Calculated properties

Crystal; Case; Functional; Remark; Result
amorphous Al2O3 with 7.2 OH per nm²; "bis(ethylbenzene)molybdenum adsorbed on a full inhibitor layer of bis(dimethylamino)dimethylsilane (bound by SiMe2(NMe2)2 + H* → SiC4H12N* + C2H7N; 1.8 per nm²), less one molecule per cell,, 1.11 nm² cell"; transition-state theory on optB88-vdW//r2SCAN+rVV10; "not checked against measurements; crowded by its periodic images; one patch of a glass that a learned potential made; the slab has a lower form; with estimated vibrations"; "Ea(molecular desorption, 250 °C) in the Arrhenius rate law 1.51 eV; lg(k_des/s⁻¹), molecular desorption, T = 150 °C 0.5; lg(k_des/s⁻¹), molecular desorption, T = 250 °C 3.9; lg(k_des/s⁻¹), molecular desorption, T = 350 °C 6.2"
a-HfO2 slab with 6.7 surface OH per nm²; "tetrakis(tert-butoxo)hafnium adsorbed on a full inhibitor layer of acetic acid (bound by AcOH + OH* → C2H3O2* + H2O; 6.7 per nm²), less one molecule per cell,, in-plane cell area 1.19 nm²"; transition-state theory on HSE06-D3(BJ)//r2SCAN+rVV10; "not checked against measurements; crowded by its periodic images; one patch of a glass that a learned potential made; with estimated vibrations"; "Ea(molecular desorption, 250 °C) in the Arrhenius rate law 1.06 eV; lg(k_des/s⁻¹), molecular desorption, T = 150 °C 9.6; lg(k_des/s⁻¹), molecular desorption, T = 250 °C 12.1"
clean platinum (111) surface; "MoCl5 adsorbed on a full inhibitor layer of bis(dimethylamino)dimethylsilane (bound by SiMe2(NMe2)2 → SiC6H17N2* + ½ H2; 1.2 per nm²), less one molecule per cell,, in-plane cell area 1.67 nm²"; transition-state theory on optB88-vdW//r2SCAN+rVV10; "not checked against measurements; its electronic state is in doubt; with estimated vibrations"; "Ea(molecular desorption, 400 °C) in the Arrhenius rate law 2.83 eV; lg(k_des/s⁻¹), molecular desorption, T = 250 °C -9.1; lg(k_des/s⁻¹), molecular desorption, T = 400 °C -3.0; lg(k_des/s⁻¹), molecular desorption, T = 550 °C 0.8"
amorphous SiO2 with 4.1 OH per nm²; "H2O adsorbed on a full inhibitor layer of (dimethylamino)trimethylsilane (bound by SiMe3(NMe2) + H* → SiC3H9* + C2H7N; 2.8 per nm²), 1.45 nm² cell"; transition-state theory on ωB97M-V//r2SCAN+rVV10; "r2SCAN+rVV10 missed its lab check on layers' densities and losses; one patch of a glass that a learned potential made; the slab has a lower form"; "Ea(molecular desorption, 250 °C) in the Arrhenius rate law 0.44 eV; lg(k_des/s⁻¹), molecular desorption, T = 150 °C 10.1; lg(k_des/s⁻¹), molecular desorption, T = 250 °C 11.1; lg(k_des/s⁻¹), molecular desorption, T = 350 °C 11.8; lg(k_des/s⁻¹), molecular desorption, T = 450 °C 12.2"
β-Si3N4(0001) surface with OH and NH densities of 6.0 and 6.0 nm⁻², respectively; "HfCl4 adsorbed on a full inhibitor layer of bis(dimethylamino)dimethylsilane (bound by SiMe2(NMe2)2 + H* → SiC4H12N* + C2H7N; 2.0 per nm²), in-plane cell area 1.50 nm²"; transition-state theory on HSE06-D3(BJ)//r2SCAN+rVV10; "not checked against measurements; the slab has a lower form; with estimated vibrations"; "Ea(molecular desorption, 250 °C) in the Arrhenius rate law 0.87 eV; lg(k_des/s⁻¹), molecular desorption, T = 150 °C 7.8; lg(k_des/s⁻¹), molecular desorption, T = 250 °C 9.8; lg(k_des/s⁻¹), molecular desorption, T = 350 °C 11.1"
clean tungsten (110) surface; "tetrakis(dimethylamido)hafnium adsorbed on a full inhibitor layer of hexafluoroacetylacetone (enol) (bound by Hhfac → C5HO2F6* + ½ H2; 2.0 per nm²), in-plane cell area 1.48 nm²"; transition-state theory on rev-vdW-DF2//r2SCAN+rVV10; "not checked against measurements; with estimated vibrations"; "Ea(molecular desorption, 250 °C) in the Arrhenius rate law 0.72 eV; lg(k_des/s⁻¹), molecular desorption, T = 150 °C 10.5; lg(k_des/s⁻¹), molecular desorption, T = 250 °C 12.1"
clean molybdenum (110) surface; "MoO2Cl2 adsorbed on a full inhibitor layer of acetylacetone (enol) (bound by Hacac → C5H7O2* + ½ H2; 3.3 per nm²), less one molecule per cell,, in-plane cell area 1.54 nm²"; transition-state theory on optB88-vdW//r2SCAN+rVV10; "not checked against measurements; its electronic state is in doubt; with estimated vibrations"; "Ea(molecular desorption, 400 °C) in the Arrhenius rate law 2.82 eV; lg(k_des/s⁻¹), molecular desorption, T = 250 °C -9.1; lg(k_des/s⁻¹), molecular desorption, T = 400 °C -3.0; lg(k_des/s⁻¹), molecular desorption, T = 550 °C 0.9"
clean TiN(100) surface; "MoCl5 adsorbed on a full inhibitor layer of HCOOH (bound by HCOOH → CHO2* + ½ H2; 5.6 per nm²), in-plane cell area 1.78 nm²"; transition-state theory on optB88-vdW//r2SCAN+rVV10; "not checked against measurements; each molecule is taken to wait as the bound ion; the adsorbed precursor is ionized, so this holds only at about one per cell; with estimated vibrations"; "Ea(molecular desorption, 400 °C) in the Arrhenius rate law 1.20 eV; lg(k_des/s⁻¹), molecular desorption, T = 250 °C 5.2; lg(k_des/s⁻¹), molecular desorption, T = 400 °C 7.9; lg(k_des/s⁻¹), molecular desorption, T = 550 °C 9.5"
hydroxylated hexagonal La2O3(0001), with 10.0 OH per nm²; HfCl4 adsorbed, 1.20 nm² cell; transition-state theory on ωB97M-V//r2SCAN+rVV10; "not checked against measurements; includes a rearrangement of the surface; the slab has a lower form; the surface has many forms, and lower ones may exist"; "Ea(molecular desorption, 250 °C) in the Arrhenius rate law 3.91 eV; lg(k_des/s⁻¹), molecular desorption, T = 150 °C -27.6; lg(k_des/s⁻¹), molecular desorption, T = 250 °C -18.7; lg(k_des/s⁻¹), molecular desorption, T = 350 °C -12.7; lg(k_des/s⁻¹), molecular desorption, T = 450 °C -8.3"
clean copper (111) surface; benzotriazole adsorbed, in-plane cell area 0.88 nm²; transition-state theory on optB88-vdW//r2SCAN+rVV10; not checked against measurements; "Ea(molecular desorption, 250 °C) in the Arrhenius rate law 0.77 eV; lg(k_des/s⁻¹), molecular desorption, T = 150 °C 8.2; lg(k_des/s⁻¹), molecular desorption, T = 250 °C 10.0; lg(k_des/s⁻¹), molecular desorption, T = 350 °C 11.1; lg(k_des/s⁻¹), molecular desorption, T = 450 °C 12.0"
(3 NH2 + 1 NH3) per 4 top Al atoms on AlN(0001); tetrakis(tert-butoxo)hafnium adsorbed, in-plane cell area 1.00 nm²; transition-state theory on ωB97M-V//r2SCAN+rVV10; "not checked against measurements; crowded by its periodic images; the polar slab has an unscreened field"; "Ea(molecular desorption, 250 °C) in the Arrhenius rate law 1.18 eV; lg(k_des/s⁻¹), molecular desorption, T = 150 °C 5.3; lg(k_des/s⁻¹), molecular desorption, T = 250 °C 8.0; lg(k_des/s⁻¹), molecular desorption, T = 350 °C 9.8; lg(k_des/s⁻¹), molecular desorption, T = 450 °C 11.1"
(OH + H)/Si(100)-(2×1) (1 OH and 1 H per dimer, all OH on the same side of the row); butanethiol adsorbed, in-plane cell area 1.18 nm²; transition-state theory on optB88-vdW//r2SCAN+rVV10; not checked against measurements; "Ea(molecular desorption, 250 °C) in the Arrhenius rate law 0.66 eV; lg(k_des/s⁻¹), molecular desorption, T = 150 °C 9.9; lg(k_des/s⁻¹), molecular desorption, T = 250 °C 11.4; lg(k_des/s⁻¹), molecular desorption, T = 350 °C 12.4; lg(k_des/s⁻¹), molecular desorption, T = 450 °C 13.1"